formula, space group, case, functional, remark, result
HF/H3O⁺ pathway for Si–O cleavage of the SiO_xN_y model cluster Si(OSiH3)2(NH2)-OSiH3 in water, -, "1 M pre-complexed etchant, +3 explicit H2O, associative route", ωB97M-V/SMD//B3LYP-D4, "this method missed its lab check; in ωB97M-V/SMD it lies below a neighboring minimum, so is no barrier from that side", ΔG‡ for H transfer via TS3 measured from the separated reactants at 25 °C -23.3 kJ mol⁻¹
H-terminated Si(110) (except at the reaction site), -, "reaction Si2H5* + H* → SiH2* + SiH4(g) (elimination from an adsorbed fragment; the group's SiH3 leaves with the other site's H, and its Si atom bonds to that site) at two bonded surface atoms (Si-Si2H5 and Si-H), A_cell = 1.25 nm²", HSE06-D3(BJ)//r2SCAN+rVV10 with a ωB97M-V cluster correction, not checked against measurements; a lower path may exist, barrier height ΔE‡ 2.98 eV; transition-state energy relative to the adsorbed products 1.42 eV
the reaction Sc(cyclo[C(CH2)CHCHCHCH])(MeCp)2* → Sc(MeCp)2* + cyclo[C(CH2)CHCHCHCH]* on Al/Sc-terminated Al3Sc(111), -, -, harmonic transition-state theory on rev-vdW-DF2, "this method missed its lab check on barriers; a bond is so stretched that an adsorbate may be little more than its pieces; the path may rise further; the path may not begin at the reactant's pose; only an estimate, as no saddle converged", log₁₀ of the forward rate constant k_f (s⁻¹) at 200 °C 8.1; log₁₀ of the forward rate constant k_f (s⁻¹) at 300 °C 8.9; log₁₀ of the forward rate constant k_f (s⁻¹) at 400 °C 9.5
InAs (F-43m) at a substitutional Ge doping level of 2.8×10²⁰ cm⁻³ (As-site dopant fraction x = 1.56%), -, "non-SOC calculation, ordered array of charge-neutral dopants, undoped r2SCAN+rVV10 cell parameters", LAK on r2SCAN geometries, the same calculation in HSE06 missed its lab check, computed doping-induced band gap change between the host-like band edges -0.047 eV
free pair of neutral argon and copper atoms, -, "lowest electronic state found, relative to the separated-atom limit", scalar-relativistic PBE0, not checked against measurements, pair potential V(r) at r = 1.8 Å 2.012 eV; pair potential V(r) at r = 2 Å 0.912 eV; pair potential V(r) at r = 2.2 Å 0.468 eV; pair potential V(r) at r = 2.4 Å 0.266 eV; pair potential V(r) at r = 2.6 Å 0.159 eV; pair potential V(r) at r = 2.8 Å 0.094 eV
amorphous In-Ga-Zn oxide (In:Ga:Zn = 1:1:2), -, "Zn atom (bonded to 5 O at 2.01 to 2.18 Å), defect-free, quenched sample 6", r2SCAN with semicore states, such values missed their lab check; a learned potential made the glass, electric quadrupole interaction constant C_Q(⁶⁷Zn) -10.8 MHz
corundum-type Ga2O3, -, "Ge_Ga defect, q = +1, defect density 1×10²⁰ cm⁻³, without phonon-carrier scattering, orientational average", HSE06 (partly with r2SCAN force constants) + T-matrix and Boltzmann transport, the same calculation in r2SCAN missed its lab check on dopants that give free carriers; the defect's scattering is probably a little low, lattice contribution to thermal conductivity at room temperature including boundary scattering with L_b = 20 nm 5.59 W/m-K; lattice contribution to thermal conductivity at room temperature including boundary scattering with L_b = 100 nm 8.50 W/m-K; lattice contribution to thermal conductivity at room temperature including boundary scattering with L_b = 1000 nm 12.3 W/m-K
sinoite (Si2N2O), -, "P_Si-H_i pair, charge -1, spin 1/2, about C1 symmetry, nucleus: Si with 1 O at 1.62 Å and 3 N at 1.73 to 1.74 Å, 3.11 Å from the atom with the most spin", PBEsol on HSE06 geometries, this charge is never the stable one; the isotropic part lacks core polarization, ²⁹Si Fermi contact term -20.6 MHz; axial spin-dipolar term b of the ²⁹Si A-tensor (A∥ = a_iso + 2b) -1.63 MHz
CH3C(O)2CHC(CH3)O* fragmentation step giving CH3C(CH)O* + CH3C(O)O* on an Ir(111) slab, -, -, RPBE//rev-vdW-DF2, -, E_a from the adsorbed reactant 0.12 eV
Li2Sb (lithium antimonide), #190, after r2SCAN structural relaxation, HSE06 + Boltzmann transport with a constant relaxation time, "the same calculation in r2SCAN missed its lab check on Hall coefficients for a constant mean free path; this method found a gap on its coarse mesh, which may be false; a component's sign depends on the scattering that is assumed; may not be converged; so anisotropic that a polycrystal's value can lie far from the mean", "ordinary low-field Hall coefficient R_H for B ∥ a at 295 K (negative for electrons) 10.6 ×10⁻¹⁰ m³/C; ordinary Hall coefficient R_0 in the low-field limit (T = 295 K, H ∥ c, negative for electrons) 34.8 ×10⁻¹⁰ m³/C; 295 K ordinary Hall coeff. (low field, avg. over directions, − for electrons, + for holes) 18.7 ×10⁻¹⁰ m³/C"
a-InGaZnO4 at a low density of 4.75 g/cm³, -, "O atom (bonded to 2 In, 1 Ga and 1 Zn; 3.70 Å from the defect) at an O vacancy holding one H (charge -1; as H on metal; the missing O was bonded to 1 In, 1 Ga and 1 Zn; nearest metals Zn at 1.6 Å, Ga at 2.0 Å, In at 2.5 Å, Ga at 3.2 Å and Zn at 3.7 Å)", HSE06 on r2SCAN geometries, "such values missed their lab check; a learned potential made the glass; metals trap two of the electrons, and in HSE06 such forms are almost never as stable as charge +1; the sign means little, as η is near 1", ¹⁷O NMR quadrupolar coupling parameter C_Q -2.72 MHz
a-HfO2/a-InGa3Zn2O8 stack, -, "O vacancy (charge 0; 4.1 Å into the amorphous InGa3Zn2O8 from the interface; nearest its centre are In at 1.8 Å, In at 1.9 Å and O at 2.4 Å) in a stack", PBEsol on HSE06 geometries, atoms' shifts narrowly missed their lab check; one small model of the interface; includes a wider rearrangement of the stack, "initial-state shift in the 3d binding energy of one indium atom caused by the defect centered 1.8 Å away 0.23 eV; initial-state shift in the 3d binding energy of one indium atom caused by the defect centered 1.9 Å away 0.24 eV; initial-state shift in the 1s binding energy of one oxygen atom caused by the defect centered 2.4 Å away 0.36 eV; initial-state shift in the 2p binding energy of one gallium atom caused by the defect centered 2.5 Å away 0.30 eV; defect-induced initial-state O 1s binding-energy shift for one atom 2.9 Å from the defect center (3rd highest value among 3 site types at that distance) -0.57 eV; defect-induced O 1s core-level binding energy shift (initial-state approximation, single atom at 2.9 Å from the defect centre, 2nd highest in value of 3 groups there) -0.14 eV"